Calculated properties

| formula | space group | system | method | result |
|---|---|---|---|---|
| Ta4CoSi | P4/mcc | (101) surface, 7.7 Å film | DFT (r2SCAN) | mean distance to the nearest neighbour 2.505 Å; distance between the film's outermost nuclei 6.216 Å; shortest distance between two atoms 2.360 Å |
| orthorhombic antiperovskite Sr3SiO(100) surface | - | 14.1 Å thin film | hybrid DFT (HSE06) | mean distance to the nearest neighbour 2.639 Å; distance between the film's outermost nuclei 13.25 Å; shortest distance between two atoms 2.438 Å |
| monoclinic Ag4Cu3(001) surface | C2/m | 22.6 Å thin film | DFT (r2SCAN) | mean distance to the nearest neighbour 2.587 Å; distance between the film's outermost nuclei 21.11 Å; shortest distance between two atoms 2.475 Å |
| monoclinic TlHfS2F(100) surface | P21/m | 15.0 Å thin film | hybrid DFT (HSE06) | mean distance to the nearest neighbour 2.390 Å; distance between the film's outermost nuclei 14.14 Å; shortest distance between two atoms 1.893 Å |
| Cd4HgS4Se | Imm2 | (010) surface, 6.3 Å film | hybrid DFT (HSE06) | mean distance to the nearest neighbour 2.505 Å; distance between the film's outermost nuclei 4.653 Å; shortest distance between two atoms 2.464 Å |
| Mg5Zr4 | - | (101) thin film, t_film ≈ 8 Å, surface ∥ parent {103}_tet, Zn replacing the outermost Mg | DFT-PBEsol | mean distance to the nearest neighbour 2.789 Å; height between the outermost atoms 5.120 Å; distance from a replaced site to the nearest atom of the rest of the film 2.676 Å |
| rhombohedral Sc4Rh2AuCu(10-10) surface | R-3m | 6.6 Å thin film | DFT (r2SCAN) | mean distance to the nearest neighbour 2.677 Å; distance between the film's outermost nuclei 5.263 Å; shortest distance between two atoms 2.520 Å |
| GdPdAl | - | (10-10) thin film, about 12 Å thick, with yttrium in place of the outermost gadolinium | DFT-PBEsol | mean distance to the nearest neighbour 2.713 Å; height between the outermost atoms 10.82 Å; distance from a replaced site to the nearest atom of the rest of the film 2.782 Å |